Computed values

Compound & System & Functional & Remark & O 1s binding energy shift in the initial-state approximation, relative to the O mean in the pristine film [eV] & ΔE$_{B}$(O 1s, initial state) with respect to the same site in the defect-free cell [eV] \\
\hline
InGaZnO$_{4}$ in the amorphous state & O atom (bonded to 1 Ga and 2 Zn; 2.82 Å from the defect) at an O vacancy holding one H (charge +1; as H on metal; the missing O was bonded to 3 In and 1 Zn; nearest metals Zn at 1.9 Å, In at 2.0 Å, In at 2.4 Å, In at 2.4 Å and Ga at 3.5 Å) & r2SCAN & not checked against measurements; a learned potential made the glass; without the cell's charged background, about 0.2 eV higher per unit of positive charge; with the core hole its sign may differ & 0.70 & 0.33 \\